Calculated properties

initially bare rutile TiO2(110), after replacing 2.6 O per nm² by 2 F each, reaction O(surface) + 2 HF(g) → 2 F(surface) + H2O(g), 1.15 nm² cell by r2SCAN+rVV10 (remark: not checked against measurements; sensitive to the slab's thickness) -> mean reaction energy (from zero up to this coverage) -1.86 eV, mean reaction energy (from 1.7 per nm² up to this coverage) -1.59 eV
gas-phase reaction InMe2Cl + HF → InMeFCl + CH4 by CCSD(T)//PBE0-D3(BJ) (remark: not checked against measurements; the barrier from the reactants' complex may be much higher) -> activation enthalpy at 298 K (one step, from separated reactants) 37.6 kJ/mol
Mo3Si (No. 223), Vac(Mo)[0] center, removed Mo referred to the pure element by PBEsol on rescaled r2SCAN geometries (remark: not checked against measurements) -> formation energy 2.36 eV
silanol-terminated SiO2 (α-cristobalite, (101) face) with 4.9 single ≡Si–OH sites per nm², intact adsorbed WOF4, coverage 0.61 per nm² by r2SCAN on r2SCAN+rVV10 geometries -> shift of the vacuum level by the adsorbate (relative to the adsorbate-free surface) 0.27 eV
benzene adsorbed on fluorinated α-Al2O3(0001), with 15.3 bridging F per nm², coverage 0.73 per nm², intact by r2SCAN+rVV10 -> shortest nonbonded distance from adsorbate C to surface Al 3.71 Å
baddeleyite-type HfO2, N(O)-H(i), charge +2, on the O site with 3 Hf at 2.04 to 2.14 Å, atom: N with 1 H at 1.02 Å, 1 O at 1.49 Å and 2 Hf at 2.17 to 2.27 Å, part of the defect by PBEsol ΔSCF on r2SCAN geometries (remark: such values missed their lab check) -> core-level N 1s binding-energy shift (relative to N on O's site at charge -1) 4.45 eV
decomposition of surface-bound CCCHCHO to surface-bound CHCHCC and oxygen adatom on Cu(111) by rev-vdW-DF2 -> C-O distance in the transition state (breaking bond) 1.98 Å, magnitude of the transition state's imaginary frequency (rigid slab) 341 cm-1, net Bader charge on the adsorbate in the transition state -1.43 e, zero-point correction to the forward barrier -0.07 eV
Gd-substituted wurtzite GaN (16.7% cation-site substitution), (0001) film at -2% biaxial strain, one quasi-random Ga40Gd8N48 cell by r2SCAN+rVV10 -> volume per cation site 24.08 Å³, c/a ratio 1.659, mean internal parameter u 0.3745, mean in-plane stress (positive if tensile) -6.9 GPa
zinc-blende SiC (3C, F-43m) with 6.25% P substitution on the C sublattice (3.0×10²¹ dopants/cm³), periodic array of neutral dopants, at the undoped r2SCAN lattice, no spin-orbit coupling by TASK on r2SCAN geometries (remark: not checked against measurements) -> calculated band gap of the undoped host 1.990 eV
amorphous In-Ga-Zn oxide (In:Ga:Zn = 1:4:1), O atom (bonded to 1 In and 2 Ga; 3.69 Å from the defect) at interstitial H (charge -1; as a hydroxyl; nearest metals Ga at 2.4 Å, Ga at 2.5 Å, Ga at 2.9 Å, In at 3.1 Å and Ga at 3.3 Å) by r²SCAN (remark: such values missed their lab check; a learned potential made the glass; metals trap two of the electrons, and in HSE06 such forms are almost never as stable as charge +1) -> quadrupole coupling C_Q of ¹⁷O 5.38 MHz, field-gradient asymmetry η 0.21
gas-phase reaction InMe2(NHEt) → InHMe2 + HN=CHMe by transition-state theory on r2SCAN-D4//PBE0-D3(BJ) (remark: not checked against measurements) -> log10 of the high-pressure rate constant in s⁻¹ (200 °C) 0.0, log10 of the high-pressure rate constant in s⁻¹ (300 °C) 2.3, log10 of the high-pressure rate constant in s⁻¹ (400 °C) 3.9
neutral Al atom interacting with a neutral V atom in vacuum, lowest electronic state found, spin-unrestricted by scalar-relativistic Hartree-Fock (remark: unlike r2SCAN's) -> net number of unpaired spins (0.8 Å apart) 6, net number of unpaired spins (0.9 Å apart) 6, net number of unpaired spins (1 Å apart) 6, net number of unpaired spins (1.1 Å apart) 6, net number of unpaired spins (1.3 Å apart) 6, net number of unpaired spins (1.4 Å apart) 6